DFT results

formula  system  theory  remark  result
bare (100) surface of TiN  ordered monolayer of the sulfonic acid C4H10O3S (R-SO3H → RSO3* + ½ H2, R = butyl), grafting density 3.2 molecules/nm², 2 per simulation cell  BEEF-vdW on rev-vdW-DF2 geometries  not checked against measurements  average reaction energy per adsorbate (uncoated surface and gas as reference, negative = favourable) -2.71 eV; work function Φ of the uncoated substrate 3.15 eV
bare (100) surface of TiC  ordered monolayer of the carboxylic acid C13H26O2 (R-COOH → RCOO* + ½ H2, R = dodecyl), grafting density 5.36 molecules/nm², 1 per simulation cell  rev-vdW-DF2  not checked against measurements  average reaction energy per adsorbate (uncoated surface and gas as reference, negative = favourable) -1.86 eV; reaction energy per unit area relative to the uncoated surface and gas-phase molecules (negative = favorable) -10.0 eV/nm²; work function Φ of the uncoated substrate 4.66 eV
clean β-Ga2O3(010)  ordered monolayer of C6H6O (R-OH → RO* + H*, R = phenyl, H* on a surface anion), grafting density 2.91 molecules/nm², 2 per simulation cell  BEEF-vdW on rev-vdW-DF2 geometries  not checked against measurements; the uncoated surface has a lower, rebuilt form  average reaction energy per adsorbate (uncoated surface and gas as reference, negative = favourable) -1.77 eV
clean wurtzite ZnO(10-10) slab  ordered monolayer of the carboxylic acid C12H24O2 (R-COOH → RCOO* + H*, R = undecyl, H* on a surface anion), grafting density 4.47 molecules/nm², 3 per simulation cell  optB88-vdW on rev-vdW-DF2 geometries  not checked against measurements  average reaction energy per adsorbate (uncoated surface and gas as reference, negative = favourable) -3.27 eV
bare Rh(111) substrate  ordered monolayer of the carboxylic acid C7HF5O2 (R-COOH → RCOO* + ½ H2, R = pentafluorophenyl), grafting density 3.22 molecules/nm², 2 per simulation cell  rev-vdW-DF2  not checked against measurements  average reaction energy per adsorbate (uncoated surface and gas as reference, negative = favourable) -1.30 eV; reaction energy per unit area relative to the uncoated surface and gas-phase molecules (negative = favorable) -4.2 eV/nm²; work function Φ of the uncoated substrate 5.45 eV
bare monoclinic ZrO2(001) substrate  ordered monolayer of the phosphonic acid C8H19O3P (R-PO(OH)2 → RPO3H* + H*, R = octyl, H* on a surface anion), grafting density 2.48 molecules/nm², 2 per simulation cell  optB88-vdW on rev-vdW-DF2 geometries  not checked against measurements; the surface may rebuild to a lower form; protons moved, so the layer isn't quite the equation's product; includes a rearrangement of the surface  average reaction energy per adsorbate (uncoated surface and gas as reference, negative = favourable) -4.40 eV
bare (10-10) surface of AlN  ordered monolayer of the phosphonic acid C4H11O3P (R-PO(OH)2 → RPO3H* + H*, R = butyl, H* on a surface anion), grafting density 3.24 molecules/nm², 1 per simulation cell  optB88-vdW on rev-vdW-DF2 geometries  not checked against measurements; protons moved, so the layer isn't quite the equation's product  average reaction energy per adsorbate (uncoated surface and gas as reference, negative = favourable) -7.07 eV
hydroxylated monoclinic-phase HfO2 (-111) bearing 2.3/nm² terminal OH and 2.3/nm² bridging OH  ordered monolayer of the aminosilane C10H17NSi (O-H* + R-SiMe2(NMe2) → O-SiMe2R* + HNMe2, R = phenyl), grafting density 2.29 molecules/nm², 1 per simulation cell  rev-vdW-DF2  not checked against measurements  average reaction energy per adsorbate (uncoated surface and gas as reference, negative = favourable) -1.17 eV; reaction energy per unit area relative to the uncoated surface and gas-phase molecules (negative = favorable) -2.7 eV/nm²
bare Ni(111) substrate  ordered monolayer of the thiol C12H26S (R-SH → RS* + ½ H2, R = dodecyl), grafting density 3.85 molecules/nm², 1 per simulation cell  optB88-vdW on rev-vdW-DF2 geometries  not checked against measurements  average reaction energy per adsorbate (uncoated surface and gas as reference, negative = favourable) -2.92 eV
bare Cu(111) substrate  ordered monolayer of the alcohol C10H5F17O (R-OH → RO* + ½ H2, R = 1H,1H,2H,2H-perfluorodecyl), grafting density 3.64 molecules/nm², 2 per simulation cell  rev-vdW-DF2  not checked against measurements  average reaction energy per adsorbate (uncoated surface and gas as reference, negative = favourable) -0.84 eV; reaction energy per unit area relative to the uncoated surface and gas-phase molecules (negative = favorable) -3.0 eV/nm²; work function Φ of the uncoated substrate 5.05 eV
hydroxylated α-Al2O3(1-102), with 4.1 terminal OH and 4.1 bridging OH per nm²  ordered monolayer of the aminosilane C22H49NSi (O-H* + R-SiMe2(NMe2) → O-SiMe2R* + HNMe2, R = octadecyl), 2.74 molecules per nm², 2 per cell  BEEF-vdW on rev-vdW-DF2 geometries  not checked against measurements  average reaction energy per adsorbate (uncoated surface and gas as reference, negative = favourable) -1.88 eV
bare tetragonal SrTiO3(001), TiO2-ended  ordered monolayer of the phosphonic acid C8H19O3P (R-PO(OH)2 → RPO3H* + H*, R = octyl, H* on a surface anion), grafting density 2.2 molecules/nm², 2 per simulation cell  optB88-vdW on rev-vdW-DF2 geometries  not checked against measurements  average reaction energy per adsorbate (uncoated surface and gas as reference, negative = favourable) -3.87 eV
bare rutile GeO2(110)  ordered monolayer of the amine C6H7N (R-NH2 → RNH2*, R = phenyl), 4.2 molecules per nm², 3 per cell  r²SCAN+rVV10 on rev-vdW-DF2 geometries  not checked against measurements; sensitive to the slab's thickness; not every molecule is bonded to the surface  average reaction energy per adsorbate (uncoated surface and gas as reference, negative = favourable) -1.66 eV
bare NiAl(110)  ordered monolayer of the phosphonic acid C8H19O3P (R-PO(OH)2 → RPO3H* + ½ H2, R = octyl), 3.46 molecules per nm², 2 per cell  rev-vdW-DF2  not checked against measurements  average reaction energy per adsorbate (uncoated surface and gas as reference, negative = favourable) -2.83 eV; reaction energy per unit area relative to the uncoated surface and gas-phase molecules (negative = favorable) -9.8 eV/nm²; work function Φ of the uncoated substrate 4.92 eV
bare (10-10) surface of GaN  ordered monolayer of the phosphonic acid C7H9O3P (R-PO(OH)2 → RPO3H* + H*, R = benzyl, H* on a surface anion), grafting density 3.04 molecules/nm², 1 per simulation cell  optB88-vdW on rev-vdW-DF2 geometries  not checked against measurements; protons moved, so the layer isn't quite the equation's product  average reaction energy per adsorbate (uncoated surface and gas as reference, negative = favourable) -5.86 eV
bare Al(111) substrate  ordered monolayer of the thiol C6HF5S (R-SH → RS* + ½ H2, R = pentafluorophenyl), grafting density 3.63 molecules/nm², 2 per simulation cell  r²SCAN+rVV10 on rev-vdW-DF2 geometries  not checked against measurements; a thicker slab binds a little more weakly  average reaction energy per adsorbate (uncoated surface and gas as reference, negative = favourable) -1.50 eV
bare Nb(110) substrate  ordered monolayer of the phosphonic acid C18H39O3P (R-PO(OH)2 → RPO3H* + ½ H2, R = octadecyl), grafting density 5.21 molecules/nm², 2 per simulation cell  r²SCAN+rVV10 on rev-vdW-DF2 geometries  not checked against measurements  average reaction energy per adsorbate (uncoated surface and gas as reference, negative = favourable) -4.75 eV; work function Φ of the uncoated substrate 4.68 eV
hydroxylated rutile SnO2(110), with 4.7 terminal OH and 4.7 bridging OH per nm²  ordered monolayer of the aminosilane C12H29NSi (O-H* + R-SiMe2(NMe2) → O-SiMe2R* + HNMe2, R = octyl), 2.33 molecules per nm², 1 per cell  optB88-vdW on rev-vdW-DF2 geometries  not checked against measurements; sensitive to the slab's thickness  average reaction energy per adsorbate (uncoated surface and gas as reference, negative = favourable) -1.51 eV
bare Mo(110) substrate  ordered monolayer of the thiol C6HF5S (R-SH → RS* + ½ H2, R = pentafluorophenyl), grafting density 2.86 molecules/nm², 1 per simulation cell  BEEF-vdW on rev-vdW-DF2 geometries  not checked against measurements; a packing with broken molecules is lower, so the layer may not last  average reaction energy per adsorbate (uncoated surface and gas as reference, negative = favourable) -2.30 eV
bare Pt(111) substrate  ordered monolayer of the phosphonic acid C6H2F5O3P (R-PO(OH)2 → RPO3H* + ½ H2, R = pentafluorophenyl), grafting density 3.75 molecules/nm², 2 per simulation cell  optB88-vdW on rev-vdW-DF2 geometries  not checked against measurements; includes a rearrangement of the surface  average reaction energy per adsorbate (uncoated surface and gas as reference, negative = favourable) -1.54 eV
bare anatase TiO2(101)  ordered monolayer of C6H6O (R-OH → RO* + H*, R = phenyl, H* on a surface anion), 3.45 molecules per nm², 2 per cell  r²SCAN+rVV10 on rev-vdW-DF2 geometries  not checked against measurements  average reaction energy per adsorbate (uncoated surface and gas as reference, negative = favourable) -1.43 eV
bare (100) surface of ZrN  ordered monolayer of the carboxylic acid C5H10O2 (R-COOH → RCOO* + ½ H2, R = butyl), grafting density 4.77 molecules/nm², 1 per simulation cell  r²SCAN+rVV10 on rev-vdW-DF2 geometries  not checked against measurements  average reaction energy per adsorbate (uncoated surface and gas as reference, negative = favourable) -3.45 eV; work function Φ of the uncoated substrate 2.28 eV
bare Ag(111) substrate  ordered monolayer of the phosphonic acid C11H26NO3P (R-PO(OH)2 → RPO3H* + ½ H2, R = 11-aminoundecyl), grafting density 4.63 molecules/nm², 1 per simulation cell  rev-vdW-DF2  not checked against measurements  average reaction energy per adsorbate (uncoated surface and gas as reference, negative = favourable) -1.98 eV; reaction energy per unit area relative to the uncoated surface and gas-phase molecules (negative = favorable) -9.2 eV/nm²; work function Φ of the uncoated substrate 4.77 eV
bare Ta(110) substrate  ordered monolayer of the carboxylic acid C5H10O2 (R-COOH → RCOO* + ½ H2, R = butyl), grafting density 5.21 molecules/nm², 2 per simulation cell  optB88-vdW on rev-vdW-DF2 geometries  not checked against measurements; a carboxylate has bent over, and binds through its carbon too  average reaction energy per adsorbate (uncoated surface and gas as reference, negative = favourable) -3.58 eV
SiO2(0001) (α-quartz, 9.7 geminal SiOH/nm²)  ordered monolayer of the aminosilane C10H16F9NSi (O-H* + R-SiMe2(NMe2) → O-SiMe2R* + HNMe2, R = 1H,1H,2H,2H-perfluorohexyl), grafting density 3.25 molecules/nm², 2 per simulation cell  optB88-vdW on rev-vdW-DF2 geometries  not checked against measurements  average reaction energy per adsorbate (uncoated surface and gas as reference, negative = favourable) -0.62 eV
bare Ir(111) substrate  ordered monolayer of the thiol C6H6S (R-SH → RS* + ½ H2, R = phenyl), grafting density 5.24 molecules/nm², 2 per simulation cell  BEEF-vdW on rev-vdW-DF2 geometries  not checked against measurements; a thicker slab probably binds a little more strongly  average reaction energy per adsorbate (uncoated surface and gas as reference, negative = favourable) -0.97 eV
bare (110) surface of RuAl  ordered monolayer of the thiol C7H8S (R-SH → RS* + ½ H2, R = benzyl), grafting density 3.99 molecules/nm², 2 per simulation cell  r²SCAN+rVV10 on rev-vdW-DF2 geometries  not checked against measurements; r2SCAN+rVV10's magnetism here may be an artefact  average reaction energy per adsorbate (uncoated surface and gas as reference, negative = favourable) -2.70 eV; work function Φ of the uncoated substrate 4.82 eV
bare Ti(0001) substrate  ordered monolayer of the thiol C4H10S (R-SH → RS* + ½ H2, R = butyl), grafting density 5.39 molecules/nm², 2 per simulation cell  rev-vdW-DF2  not checked against measurements; r2SCAN+rVV10's magnetism here may be an artefact; without spin, though the layer may be magnetic  average reaction energy per adsorbate (uncoated surface and gas as reference, negative = favourable) -3.06 eV; reaction energy per unit area relative to the uncoated surface and gas-phase molecules (negative = favorable) -16.5 eV/nm²
bare Co(0001)  ordered monolayer of the amine C10H6F17N (R-NH2 → RNH2*, R = 1H,1H,2H,2H-perfluorodecyl), 2.72 molecules per nm², 1 per cell  r²SCAN+rVV10 on rev-vdW-DF2 geometries  not checked against measurements  average reaction energy per adsorbate (uncoated surface and gas as reference, negative = favourable) -1.82 eV; work function Φ of the uncoated substrate 5.11 eV
bare W(110) substrate  ordered monolayer of the carboxylic acid C7H5F9O2 (R-COOH → RCOO* + ½ H2, R = 1H,1H,2H,2H-perfluorohexyl), grafting density 3.54 molecules/nm², 1 per simulation cell  r²SCAN+rVV10 on rev-vdW-DF2 geometries  not checked against measurements; a carboxylate has bent over, and binds through its carbon too  average reaction energy per adsorbate (uncoated surface and gas as reference, negative = favourable) -2.90 eV